DFT results

Task: estimate the r²SCAN with half a core hole result for an O atom (neighbours Ga at 1.87 Å (which has 5 O), In at 2.10 Å (6 O), In at 2.10 Å (5 O); 2.39 Å from the defect) at an O vacancy (charge +2; the missing O was bonded to 3 In and 1 Zn; nearest metals In at 2.4 Å, In at 2.4 Å, In at 2.5 Å, Zn at 2.5 Å and Zn at 3.2 Å) in amorphous indium gallium zinc oxide with an atomic ratio of In:Ga:Zn = 4:1:1 (remark: such values missed their lab check; a learned potential made the glass).
Answer: change in oxygen K-edge X-ray absorption onset energy from that of the same atom without the defect -0.24 eV and shift of the intensity-weighted mean energy of the O K-edge absorption vs. the same atom with the defect absent 0.15 eV

Q: What does r2SCAN give for an O atom (bonded to 1 In, 1 Ga and 2 Zn; 3.93 Å from the defect) at an O vacancy (charge 0; the missing O was bonded to 1 In and 2 Ga; nearest metals Ga at 1.9 Å, In at 2.2 Å, Ga at 3.0 Å, In at 3.0 Å and Zn at 3.5 Å) in InGaZnO₄ (amorphous) (remark: such values missed their lab check; a learned potential made the glass; includes a lasting rearrangement of the glass)?
A: The ¹⁷O quadrupolar coupling constant C_Q is -2.22 MHz and the EFG asymmetry parameter η is 0.43.

Q: What does r2SCAN give for an O atom (bonded to 2 Ga and 1 Zn; 2.60 Å from the defect) at an O vacancy (charge +2; the missing O was bonded to 2 In and 2 Zn; nearest metals Zn at 2.2 Å, In at 2.4 Å, In at 2.5 Å, Zn at 2.7 Å and Ga at 3.4 Å) in amorphous In-Ga-Zn oxide (In:Ga:Zn = 3:1:1) (remark: not checked against measurements; a learned potential made the glass; without the cell's charged background, about 0.2 eV higher per unit of positive charge; with the core hole its sign may differ)?
A: The initial-state O 1s core-level binding energy shift relative to the O average in the defect-free film is 0.53 eV and the ΔE_B(O 1s, initial state) with respect to the same site in the defect-free cell is 0.21 eV.

Task: estimate the detailed balance with unit sticking on r²SCAN+rVV10//rev-vdW-DF2 result for surface-bound MoO₂I₂ on silicon-terminated Mo₃Si(110) (remark: the same calculation in rev-vdW-DF2 missed its lab check on binding energies).
Answer: log₁₀ of the desorption rate coefficient in s⁻¹ at 200 °C -24.9, log₁₀ of the desorption rate coefficient in s⁻¹ at 300 °C -17.3 and log₁₀ of the desorption rate coefficient in s⁻¹ at 400 °C -12.0

Task: estimate the r²SCAN+rVV10//rev-vdW-DF2 result for the reaction Si2Cl6* → SiCl2SiCl3* + Cl* on Si-terminated C49-TiSi2(021) (axes a < c < b) (remark: the same calculation in rev-vdW-DF2 missed its lab check).
Answer: barrier height from the adsorbed reactant to the transition state 0.58 eV and apparent activation barrier, referenced to the gas-phase reactant 0.09 eV

Task: estimate the rev-vdW-DF2 on r²SCAN+rVV10 geometries result for one triplet O2 molecule in hydrogenated amorphous carbon (a-C:H) with 36% H (modelled as C96H54) (at one cell's bottleneck, in a ring of 26 C atoms, centred 1.43 Å from the nearest atom of the undisturbed glass, closest contact O to H 1.70 Å) (remark: not checked against measurements; the glass is a bond-switching model; the search can miss sites where the gas takes an electron or reacts; another electronic state may be lower).
Answer: diffusion activation energy E_D (maximum along the most favourable pathway through the glass, measured from the most stable site) 2.01 eV

Task: estimate the LAK on r²SCAN geometries result for an O atom (bonded to 2 Ga and 2 Zn at 1.87 to 2.47 Å) in amorphous Ga-Zn oxide (Ga:Zn = 5:1) (defect-free, quenched sample 1) (remark: such values missed their lab check; a learned potential made the glass).
Answer: ¹⁷O quadrupolar coupling constant C_Q -4.38 MHz

Task: estimate the B2GP-PLYP-D3(BJ)//ωB97X-D3(BJ) result for electron-impact cracking of TaF₃(OH) gas to TaF₂(OH)⁺ + F + 2e⁻ (remark: not checked against measurements).
Answer: 0 K thermochemical limit for the reaction 13.19 eV

Q: What does HSE06 give for intact Si–O bond near the amorphous La₂O₃/amorphous SiO₂ interface (2.7 Å into the amorphous SiO2 from interface 1, total charge 0, reaction: Si-O + H2O → Si-OH + H-O) (remark: one path at one site in one model; not checked against measurements)?
A: The formation energy of the initial state from the neutral site and gas-phase H₂O is 0.95 eV and the final-state energy relative to the isolated neutral site and gas-phase H₂O is -0.75 eV.

Task: estimate the binary-encounter-Bethe (BEB) theory on Hartree-Fock orbitals with an ωB97M-V threshold result for gaseous IrCl(NH2) (name: amidochloroiridium) (remark: not checked against measurements; Hartree-Fock's electronic state may differ from DFT's; a ground state's spin is unsure).
Answer: total electron-impact ionization cross section Q_ion(70 eV) 11.5 Å², total electron-impact ionization cross section Q_ion(100 eV) 11.2 Å², total electron-impact ionization cross section Q_ion(200 eV) 8.99 Å², total electron-impact ionization cross section Q_ion(500 eV) 5.33 Å² and total electron-impact ionization cross section Q_ion(1000 eV) 3.24 Å²

Task: estimate the r2SCAN result for tantalum vacancy in amorphous Ir₄₅Ta₅₅ (averaged over sites) (remark: not checked against measurements; a learned potential made the glass; only 2 sites gave a value; sites were chosen for an easy hop of the host's atom).
Answer: E_form with bulk Ta as the reference 2.12 eV

Task: estimate the optB88-vdW//r²SCAN+rVV10 result for the reaction Ru(dmbd)(CO)3 → C9H9O3Ru* + H* (by C-H scission; Ru(dmbd)(CO)3 = tricarbonyl(2,3-dimethylbutadiene)ruthenium) at a full inhibitor layer of ethanol (bound by EtOH → C2H5O* + ½ H2; 5.7 per nm²) on pristine Ru(0001) (A = 1.57 nm² per cell) (remark: not checked against measurements; an unconfirmed saddle; the inhibitors move aside, over an unknown barrier).
Answer: saddle-point energy relative to the isolated reactants 1.41 eV, energy barrier with respect to the adsorbed state 2.01 eV and ΔE_TS, inhibited minus uninhibited surface, each at its best site 4.28 eV